r2SCAN+rVV10 with HSE06 band edges predicts that ZnTe(110)/As$_{2}$Te$_{3}$(201) has a VBM of ZnTe relative to As$_{2}$Te$_{3}$ of -0.0430 eV and a CBM of ZnTe relative to As$_{2}$Te$_{3}$ of 1.33 eV.
r2SCAN+rVV10 with HSE06 band edges gives SnSe(100) (Pnma)/hexagonal MoTe$_{2}$(0001) a VBM of SnSe relative to MoTe$_{2}$ of 0.394 eV and a CBM of SnSe relative to MoTe$_{2}$ of 0.168 eV.